Calculated properties

DFT (LDA) predicts that perovskite-phase CaTiO<sub>3</sub> with 1 zinc substituted for titanium and 1 oxygen vacancy for every 8 formula units (lowest-energy configuration found, zero stress, space group P1, pseudocubic axes with a ≤ b ≤ c) (remark: not checked against measurements; the cell is polar, so this may be a frozen ferroelectric's response; includes local shifts around the defects) has an ionic polarization from formal charges of 5.9 μC/cm².